α-cristobalite SiO2(101) with 4.9 single silanols per nm², band of the bend of OH bonded to Si (mixed with the Si-O stretch of OH bonded to Si; the lower in wavenumber of 2 such; one mode per cell) at the reacting site after the step O-H* + SiMe3(OEt) → O-SiMe2(OEt)* + CH4, 1.6 nm² cell by r²SCAN+rVV10 (remark: such values missed their lab check in r2SCAN+rVV10; the product may have lower forms) => harmonic wavenumber 887 cm-1